Crystal & Space group & System & Theory & Remark & Result \\
\hline
AlGaSe3 & Cc & - & r2SCAN meta-GGA & - & density 4.366 g/cm³; avg. NN distance rNN 2.370 Å; unit-cell parameter a 11.81 Å; b-axis lattice constant 6.778 Å; unit cell dimension c 7.389 Å; lattice parameter β (conventional cell) 120.9 ° \\
Mo3Nb2Al & P2/m & - & DFT (PBEsol) & - & electronic DOS in a window of about ±0.4 eV centered on the Fermi energy 0.839 states/eV per atom \\
Cu2AuNi & R3m & - & HSE06 hybrid DFT & - & magnetic moment per atom 0.25 Bohr magnetons per atom \\
Sc3Bi2Se & Immm & - & optB88-vdW & - & electronic DOS in a window of about ±0.2 eV centered on the Fermi energy 0.460 states/eV per atom \\
Gd3ScO & Pm-3m & at 6 GPa & DFT (PBEsol) & not the ground state & magnetic moment per atom 4.28 Bohr magnetons per atom \\
Bi2Ba2O2Se3 & C2/m & - & DFT (PBEsol) & without LO-TO splitting & highest-frequency Γ mode without LO–TO splitting 518 cm-1 \\
AlZn3Pd3Ba3Si2 & Cm & - & r2SCAN meta-GGA & - & enthalpy of formation -0.53 eV atom⁻¹ \\
MoCs2OBr5 & I4mm & (001)-plane biaxial strain: +3% & PBEsol+SOC & - & magnetic moment per atom 0.11 Bohr magnetons per atom \\